Calculated properties

We ran HSE06-D3(BJ)//r²SCAN+rVV10 on the reaction O-SiHCl2* + H2O2 → O-SiHCl(OOH)* + HCl (co-reactant's ligand exchange; following O-H* + SiHCl3 → O-SiHCl2* + HCl; the grafted Si is bonded to one O of the surface) on (101) face of α-cristobalite (SiO$_2$) bearing 4.9 single silanols (≡Si–OH) per square nanometre (1.63 nm² cell) and found that its lowest unoccupied energy level of the product slab with respect to vacuum, without any gaseous by-product is -1.36 eV.